Computed values

Q: What does r2SCAN+rVV10 give for bis(ethylbenzene)molybdenum adsorbed on a full inhibitor layer of acetylacetone (enol) (bound by Hacac → C5H7O2* + ½ H2; 2.7 per nm²), less one molecule per cell, on pristine W(110) (simulation cell cross-section 1.48 nm²)?
A: The shortest distance from the molecule's H to the surface's W is 1.94 Å, the shortest distance from the molecule's C to the surface's W is 2.31 Å, the height of the precursor's Mo above the undisturbed layer's top heavy atom is 0.9 Å and the net Bader charge of the adsorbed molecule is -0.49 e.